According to HSE06, CsAuSiSe3 (C2/m, no. 12) has a calculated minimum vertical gap between the valence and conduction bands of 2.55 eV and a calculated SOC-corrected band gap of 2.30 eV.
At the r²SCAN level, interstitial Mg in Ge5Si11 (P1) (remark: may include the filling of a band) shows an E_b of one added Mg atom of -2.40 eV and a single-Mg insertion potential of -1.20 V.
According to the study of a defect (r2SCAN, against HSE06's band edges, with one trapped carrier's self-interaction removed), Ga at the vanadium position in thortveitite-type zinc pyrovanadate has an E_form (mid-gap Fermi level, growth conditions favoring the defect) of 2.17 eV.
According to PBEsol, Ir2Sn3 (P63/mmc) has a density of 12.05 g/cm^3, an energy relative to competing phases of 35 meV atom⁻¹ and a N(E_F) of 0.34 per eV per atom.
At the HSE06 level, magnesium sulfite (R-3, no. 148) shows a calculated band gap of 6.4 eV.
At the HSE06 level, M'-gadolinium tantalate shows a calculated minimum vertical gap between the valence and conduction bands of 6.08 eV and a calculated SOC-corrected band gap of 5.63 eV.
According to r²SCAN, Sc3SbSe2 (C2/c, no. 15) has a cell volume per atom of 22 Å3/atom.
According to r²SCAN, O3-NaRhO2 has a density of 6.12 g/cm^3, an energy relative to competing phases of -80 meV atom⁻¹ and a cohesive energy E_c of 4.40 eV per atom.
At the r²SCAN level, the (010) surface of LuYO2(O2) (Cm) shows a ΔE_ads(NH3) at a metal/metalloid cation site of -1.33 eV.
At the r²SCAN level, Ag3Cu3P2S8 (P1, no. 1) shows a r2SCAN high-frequency relative permittivity of 7.51.
According to r²SCAN, Ti3AlN (Pm-3m, no. 221) has a density of 4.41 g/cm^3, an energy relative to competing phases of 54 meV atom⁻¹, a cohesive energy E_c of 5.51 eV per atom and a N(E_F) of 0.78 per eV per atom.
According to r²SCAN, Pb3SiO8 (P3_221, no. 154) has a cell volume per atom of 13 Å3/atom.